Calculated properties

PBEsol ΔSCF on r²SCAN+rVV10 geometries run on amorphous HfO2 with 6.7 OH groups/nm², surface Hf atom (bonded to 6 O, and to Cl of the adsorbate; 1.3 Å below the adsorbate-free surface's top heavy atom) beside reacted Si(nPr)Cl3 (split into C3H7Cl2Si (on O) and Cl (on Hf)), adsorbate coverage of 0.84 per nm² (remark: its lab check passed, but had no case like this; one small patch, and a learned potential made the glass; other products may be lower; less sure for a transition metal in a compound) finished: hafnium 4f7/2 core-electron binding energy shift (ΔCEBE) from the same level in the substrate = 0.84 eV
RPBE//rev-vdW-DF2 run on SiCl3OCH(CH3)2_ads → SiCl2OCH(CH3)2_ads + Cl_ads on silicon-terminated TiSi2(111) with the C54 structure (remark: not checked against measurements) finished: energy change of the surface reaction, each species adsorbed on its own = -0.28 eV
rev-vdW-DF2//r²SCAN+rVV10 run on model SiOCH: methylated a-SiO2, 2.8 Si-CH3 nm⁻², 1.4 OH nm⁻², reaction O-H* + Ru(EtCp)(NC4H4) → O-Ru(EtCp)* + pyrrole (Ru(EtCp)(NC4H4) = (ethylcyclopentadienyl)(pyrrolyl)ruthenium), 1.45 nm² supercell (remark: r2SCAN+rVV10 missed its lab check on barriers; one patch of a glass that a learned potential made; the slab may have a lower form) finished: barrier height measured from the adsorbed state = 1.17 eV, ΔE_TS (vs. separated reactants) = 0.16 eV
r²SCAN+rVV10 run on free-standing (110) slab of tetragonal (P42/nmc) Hf0.5Zr0.5O2 with 6 cation layers, hkl for a 3.6 × 3.6 × 5.2 Å cell, Hf/Zr planes alternating, 2 × (O → NH) per face per 26 Å² (remark: not checked against measurements) finished: bulk energy of the parent phase with respect to monoclinic P21/c bulk = 94.9 meV per cation
LDA run on RP-type layered perovskite Sr5Ti4O13, (001) thin film, +0.5% in-plane biaxial strain, C2/c, ideal Ruddlesden-Popper setting with a ≤ b (remark: the same calculation in PBEsol on the r2SCAN+rVV10 structure missed its lab check) finished: a-axis high-frequency permittivity ε_∞ = 5.87, electronic dielectric constant ε_∞ along b = 5.87, high-frequency dielectric constant along c = 5.70
LAK on r²SCAN geometries run on amorphous In-Ga-Zn oxide (In:Ga:Zn = 2:1:2), In atom (bonded to 6 O; to 4 O without the defect; 3.13 Å from the defect) at an O vacancy (charge +2; the missing O was bonded to 1 In, 1 Ga and 1 Zn; nearest metals Zn at 2.3 Å, Ga at 2.7 Å, In at 3.0 Å, In at 3.1 Å and Ga at 3.4 Å) (remark: such values missed their lab check, which had only other elements; a learned potential made the glass) finished: C_Q(¹¹⁵In) = -194 MHz
PBE0-D3(BJ)//ωB97X-D3(BJ) run on dissociation of an isolated BH(PH3) molecule into B(PH3) and H⁻ upon capture of a free electron (remark: not checked against measurements; a ground state's spin is unsure) finished: minimum energy thermochemically required for the reaction at 0 K = 3.45 eV
DD-PBE0 on HSE06 geometries run on β-Si3N4, aluminum–carbon defect pair (Al_Si–C_N), charge +1, spin 1/2, on the N site with 3 Si at a mean 1.73 Å, about C1 symmetry, nucleus: N with 3 Si at 1.73 to 1.74 Å, 2.79 Å from the atom with the most spin finished: ¹⁴N Fermi contact hyperfine constant = 9.49 MHz, dipolar hyperfine coupling T of ¹⁴N (A∥ = A_iso + 2T) = 3.50 MHz, C_Q(¹⁴N) = -2.07 MHz, site spin magnetisation (Voronoi-cell integration) = 0.063 electrons
ωB97M-V//ωB97X-D3(BJ) run on reactant complex of the gas-phase abstraction Al(CH3CH(CH3)O)(CH3)2 + OH → Al(CH3CH(CH2)O)(CH3)2 + H2O, in the doublet electronic state (remark: not checked against measurements) finished: H − H(separated reactants) at 298 K = -212.6 kJ/mol
r²SCAN+rVV10 run on SiMe2Cl2 adsorbed on TiN(111), with a full layer of NH in the places of the next N, coverage 1.08 per nm², intact (remark: not checked against measurements; an idealized termination) finished: adsorption energy (negative if bound) = -0.48 eV
PBEsol run on MoSi2, step edge parallel to [3-31] between (110) terraces, C11b structure, unreconstructed, one layer high, from the vicinal (2 1 -3) surface with terraces 3.4 Å wide, mean over the Si atoms with 9 neighbours within 3.13 Å finished: displacement u_⊥ from the bulk lattice site (normal to the vicinal plane, positive outwards) = 0.10 Å, average change from bulk in the lengths of bonds to neighboring atoms = 0.1 %
ωB97M-V//ωB97X-D3(BJ) run on the gas-phase dissociation Mo(tBu)Cl5⁻ (rearranged) → Mo(tBu)Cl4 + Cl⁻ (remark: not checked against measurements; far from the other functionals; spin-contaminated; lacks the spin-orbit correction) finished: 0 K dissociation energy = 2.21 eV
HSE06 on r²SCAN geometries run on SiC in F-43m, Pb on Si's site at the coherent twin boundary on (111), a rotation twin, charge 0 (remark: not checked against measurements) finished: ΔE_seg (site adjacent to the fault plane, nearest position, negative = segregation favored) = -0.047 eV
r²SCAN+rVV10 run on monoclinic (P21/c) Hf0.5Zr0.5O2 with Ga on 12.5% of the cation sites and compensating vacancies on 3.12% of the O sites, clamped to the polar phase's (111) plane at -2% biaxial strain, in its own lowest orientation, one quasi-random Hf14Zr14Ga4O62 cell (remark: the monoclinic phase is strongly distorted) finished: mean Z* of Ga = 3.47 e, mean Z* of Hf = 5.12 e, mean Z* of Zr = 5.19 e, mean Z* of O = -2.55 e
ωB97M-V//ωB97X-D3(BJ) run on SiCl2 + NH3⁺ product channel in the gas-phase dissociation of SiCl2(NH3)⁺ (remark: not checked against measurements) finished: 0 K dissociation energy = 3.10 eV
r²SCAN ΔSCF on r²SCAN+rVV10 geometries run on fluorinated α-Al2O3(0001), with 5.1 terminal F and 5.1 bridging F per nm², surface Al atom (bonded to 2 F and 2 O; 1.6 Å below the surface's top heavy atom; one of 7 alike) (remark: its lab check passed, but had no case like this) finished: aluminum 2p3/2 core-electron binding energy shift (ΔCEBE) from the same level in the substrate = 0.10 eV, initial-state contribution to the Al 2p3/2 core-level shift relative to the substrate peak = -0.68 eV, Al 2p3/2 XPS shift due to final-state effects, measured from the substrate's own peak = 0.78 eV
rev-vdW-DF2 run on Rh(111) with adsorbed CCHCHCHCHCO finished: d(C_ads–Rh_surf), shortest = 1.97 Å, d(O_ads–Rh_surf), shortest = 2.11 Å, longest C-C bond length in the adsorbate = 1.47 Å, C–O bond length in the adsorbate = 1.28 Å
r²SCAN-D4//ωB97X-D3(BJ) run on the gas-phase dissociative ionization e⁻ + Si(O)Me2 → SiMe2 + O⁺ + 2 e⁻ (remark: not checked against measurements) finished: minimum energy thermochemically required for the reaction at 0 K = 20.44 eV
HISS run on interstitial-type H defect near the boundary of non-crystalline Al2O3 on non-crystalline InGaZnO4, depth of 2.1 Å in amorphous InGaZnO4 from interface 1, 1 O neighbor(s) in charge state +1, 1 Zn neighbor(s) in charge state -1 (remark: one site in one model; the same calculation in HSE06 missed its lab check) finished: effective Hubbard correlation energy U of the defect at charge 0 = -4.37 eV
rev-vdW-DF2 run on reaction 5 Ni(CH2CHCH2)2(g) + 3/2 [AlCl3]2(g) → Ni5Al3(s) + 11/2 C2H4(g) + 19/2 C2H2(g) + 9 HCl(g) (remark: this method missed its lab check, putting depositions too far uphill) finished: ZPE-uncorrected reaction energy (electronic energies only) = 25.52 eV, free energy of reaction, ΔG_r, at 200 °C and a partial pressure of 1 bar for each gas = 11.34 eV, free energy of reaction, ΔG_r, at 300 °C and a partial pressure of 1 bar for each gas = 8.75 eV, free energy of reaction, ΔG_r, at 400 °C and a partial pressure of 1 bar for each gas = 6.15 eV
RPBE on rescaled r²SCAN geometries run on Cu in Fm-3m, no. 225, substitutional Al-Si pair (both on Cu sites), 108-site cell, d_pair = 4.40 Å, site-to-site distance 4.37 Å, 2 host neighbors in common (remark: the same calculation in r2SCAN missed its lab check on indium's pairs in Cu and Ag; may not be converged with the k-mesh) finished: binding energy (positive for attraction) = 0.006 eV
rev-vdW-DF2 run on an adlayer of SiH3 on Co(0001), 0.85 nm² cell (remark: not checked against measurements) finished: average formation energy per adsorbed species at 1.2 per square nanometre, relative to SiH4 and H2 in the gas phase = -1.68 eV, average formation energy per adsorbed species at 2.4 per square nanometre, relative to SiH4 and H2 in the gas phase = -1.53 eV
r2SCAN run on the Si adatom on Ru/Si-terminated Pnma Ru2Si(010), ideal cut (remark: not checked against measurements; this ideal face wouldn't be stable in equilibrium) finished: Vineyard frequency prefactor, hop along [100] = 6.8 THz, magnitude of the imaginary phonon frequency at the diffusion saddle point, along [100] = 3.3 THz
rev-vdW-DF2 run on the reaction CF2C(O)O* → CFC(O)O* + F* on Ir(111) (remark: this method missed its lab check) finished: forward activation barrier from the adsorbed reactant = 0.46 eV
r²SCAN+rVV10//rev-vdW-DF2 run on CO/Ru(0001), surface cell area 1.02 nm² finished: average binding energy per adsorbate at 1.0 per nm², with negative meaning bound = -2.22 eV, average binding energy per adsorbate at 3.9 per nm², with negative meaning bound = -2.20 eV, average binding energy per adsorbate at 5.9 per nm², with negative meaning bound = -2.16 eV, average binding energy per adsorbate at 7.9 per nm², with negative meaning bound = -2.12 eV, average binding energy per adsorbate at 9.8 per nm², with negative meaning bound = -2.07 eV, average binding energy per adsorbate at 11.8 per nm², with negative meaning bound = -2.03 eV
transition-state theory on r²SCAN+rVV10 run on bare (110) face of molybdenum, reaction Hf(NMe2)4 → C8H23HfN4* + H* (by C-H scission; Hf(NMe2)4 = tetrakis(dimethylamido)hafnium) at a full inhibitor layer of bis(dimethylamino)dimethylsilane (bound by SiMe2(NMe2)2 → SiC6H17N2* + ½ H2; 2.0 per nm²), in-plane cell area 1.54 nm², pressure of the gas 10 Pa (remark: not checked against measurements; an unconfirmed saddle; the inhibitors move aside, over an unknown barrier; with estimated vibrations) finished: k_B T² d ln k/dT for the reaction from the adsorbed state at 250 °C = 1.46 eV, log10 A (s⁻¹), reaction from the adsorbed state, 250 °C = 9.1, log10 of the surface reaction rate constant relative to the adsorbed state, k in s⁻¹, T = 250 °C = -5.0, decadic logarithm of the reaction probability per incident molecule at 250 °C = -18.6
ωB97M-V//ωB97X-D3(BJ) run on the gas-phase dissociative electron attachment e⁻ + TiO → Ti⁻ + O (remark: not checked against measurements; unsure, as CCSD(T) disagrees) finished: minimum energy thermochemically required for the reaction at 0 K = 6.45 eV
HSE06 on r²SCAN geometries run on amorphous InGaZnO4 of low density (5.53 g/cm³), Ga atom (bonded to 4 O; 3.04 Å from the defect) at an O vacancy (charge +2; the missing O was bonded to 1 Ga and 2 Zn; nearest metals Zn at 2.3 Å, Ga at 2.3 Å, Ga at 3.0 Å, Zn at 3.2 Å and Ga at 3.8 Å) (remark: such values missed their lab check; a learned potential made the glass; includes a lasting rearrangement of the glass) finished: C_Q(⁷¹Ga) = -13.0 MHz
ωB97M(2)//PBE0-D3(BJ) run on gas-phase reaction LaCp2F → LaCp2 + F (remark: not checked against measurements) finished: reaction enthalpy for bond cleavage at 298 K = 644.5 kJ/mol
ωB97M-V/SMD//B3LYP-D4 run on water attack facilitated by H3PO4(aq) on the SiN_x model cluster Si(NH2)2(OH)-NH2 with rupture of the Si–N bond, 3 additional explicit water molecules, 1 M etchant, associative pathway, not the lowest path found (remark: this method missed its lab check; ωB97M-V's Si-N barriers are far below those from measured etch rates) finished: Gibbs free energy barrier at 25 °C (largest rise from the reactants or any preceding minimum) = 32.9 kJ/mol
B3LYP-D4/C-PCM with no outer waters run on aqueous [Zn(C4H4NO2)(H2O)5]⁺, octahedral, singlet, ligand bound by 1 amide N; ligand, in any protonation state: succinimidate finished: highest normal-mode frequency (harmonic) = 3830 1/cm
ωB97M-V/SMD//B3LYP-D4 run on the aqueous cleavage of the Si-Cl bond of SiCl2(OH)-Cl by water (helped by HF), 3 further explicit waters, etchant at 1 mol/L, associative path (remark: this method missed its lab check) finished: G(reactant complex) − G(separated reactants) at 25 °C = 27.0 kJ/mol, ΔG_TS1 referenced to the separate reactants (Si–O bond making and H transfer, T = 25 °C) = 47.6 kJ/mol, relative Gibbs energy of intermediate 1 (adduct, 25 °C, separated reactants = 0) = 30.9 kJ/mol, Gibbs free energy change from the isolated reactants to the second transition state (involving 2 H transfers) at 25 °C = 36.3 kJ/mol, Gibbs free energy of the second intermediate (adduct) relative to the separated reactants at 25 °C = 15.8 kJ/mol, G(TS3, Si-Cl breaking + H transfer) − G(separated reactants) at 25 °C = 27.5 kJ/mol